Simulation summary

According to HSE06, C interstitial near the interface of SiO2 on both c-plane faces of 4H-SiC (model no. 3) (1.5 Å into the 4H-SiC from interface 1, the Si face, (0001), of 4H-SiC against SiO2, bonded to 2 C + 1 Si at charge +2, bonded to 1 C + 3 Si at charge -2) (remark: one site in one model) has a total spin magnetic moment (q = 0) of 2 Bohr magnetons, a shortest bond distance from the C atom, to a neighboring C, charge state 0 of 1.401 angstrom, an IAO atomic charge of C for the defect in charge state 0 of -0.61 e and a largest atomic Hirshfeld spin population, on C, charge state 0 of 0.58 Bohr magnetons.

According to HSE06, Al on Hf's site near the interface of amorphous HfO2 on amorphous Al2O3 (2.2 Å into the amorphous HfO2 from interface 2, at a site bonded to 6 O) (remark: one site in one model) has a total spin magnetic moment (q = 0) of 1 Bohr magnetons, an Al–O bond length, the shortest bond of the Al atom, in charge state 0 of 1.811 angstrom, an IAO atomic charge of Al for the defect in charge state 0 of 1.24 e and a largest atomic Hirshfeld spin population, on O, charge state 0 of 0.82 Bohr magnetons.